Computed values

r2SCAN + harmonic transition-state theory gives V_O defect in the interface region of GeO2 on Ge(001) (5.1 Å into the amorphous GeO2 from interface 2, total charge 0, reaction: Ge-Ge + H2O → Ge-OH + H-Ge) (remark: one path at one site in one model; may include a change elsewhere in the stack; the top is that of the reactants' approach, before the bond breaks; only H's modes are counted, with one too many at the saddle; no tunnelling; not checked against measurements) a k_H/k_D for the forward reaction at 125 °C of 1.1, a k_H/k_D for the forward reaction at 400 °C of 1.0, a hydrogen/deuterium rate ratio of the back reaction at 125 °C of 0.5 and a hydrogen/deuterium rate ratio of the back reaction at 400 °C of 0.7.
r2SCAN + harmonic transition-state theory predicts that an As atom with a dangling bond and two back bonds to Ga near the boundary between Al2O3 and As-terminated (001) GaAs (0.7 Å into the GaAs from interface 1, the upper As-terminated (001) face of GaAs against Al2O3, total charge 0, reaction: As-H → bare As + H on a nearby anion) (remark: one path at one site in one model; only H's modes are counted; no tunnelling; not checked against measurements) has a k_H/k_D for the forward reaction at 125 °C of 2.1, a k_H/k_D for the forward reaction at 400 °C of 1.7, a hydrogen/deuterium rate ratio of the back reaction at 125 °C of 3.7 and a hydrogen/deuterium rate ratio of the back reaction at 400 °C of 2.2.